Computed values

monoclinic Rb2NaLiZn2O4 (Cm, no. 8) was studied in PBEsol, where its average volume per atom equals 15 Å^3/atom.
monoclinic Sc6AsPS4 (C2/m, no. 12) was studied in r2SCAN, where its average volume per atom equals 18 Å^3/atom.
Within r2SCAN, orthorhombic Cu2ZnSnSe2S2 (Fmm2, no. 42) (1/1 superlattice) is found to have an average volume per atom of 21 Å^3/atom.
rhombohedral cadmium lead oxide (CdPbO3) (R-3, no. 148) was studied in r2SCAN, where its average volume per atom equals 14 Å^3/atom.
tetragonal intermetallic TiCuGa2 (P4/mmm, no. 123) was studied in PET-OMAD-S (machine-learned potential), where its average volume per atom equals 14 Å^3/atom.
Within r2SCAN, Pb2CdS2Se (Cm) (+2% biaxial strain in the (001) plane) is found to have an average volume per atom of 27 Å^3/atom.
monoclinic calcium tantalum niobium nitride (Ca4TaNbN6) (C2, no. 5) was studied in HISS, where its average volume per atom equals 15 Å^3/atom.
Within PET-OMAD-S (machine-learned potential), orthorhombic In3AlAsP3 (Pmm2, no. 25) is found to have an average volume per atom of 25 Å^3/atom.